PBEsol gives Co4GeSi3 [#146] a bulk modulus of 227 GPa.

PBEsol gives CaCd2As2 [P-3m1] a theoretical direct band gap of 0.274 eV.

PBEsol gives α-alane (aluminum hydride) (P = 1.5 GPa) a G_VRH of 50.93 GPa, an aggregate Young's modulus Y (VRH) of 111.2 GPa, a C11 of 99.61 GPa, a C12 of -3.45 GPa and a C13 of 24.08 GPa.

PBE0 predicts that zinc-blende aluminum phosphide [#216] (+1% biaxial strain parallel to (001)) has a theoretical bandgap of 2.95 eV. Experimentally, unstrained AlP (zincblende, F-43m) has a band gap of 2.42 eV (300 K, indirect).